{"compound": "BO2N", "system": "two-dimensional (2D) nanosheet", "method": "PBE0@PBE", "computed minimum direct band gap [eV]": 3.191}
{"compound": "AgP2", "space_group": "P21/c", "system": "+4.5% shear strain between [001] and [010]", "method": "PBE0", "computed minimum direct band gap [eV]": 1.987}
{"compound": "Cd2SnGeO6", "space_group": "R3", "method": "HSE06@PBE", "computed minimum direct band gap [eV]": 2.079}
{"compound": "ScInN2", "space_group": "C2/m", "system": "+0.5% biaxial strain in the (001) plane", "method": "DFT-LDA", "computed minimum direct band gap [eV]": 1.365}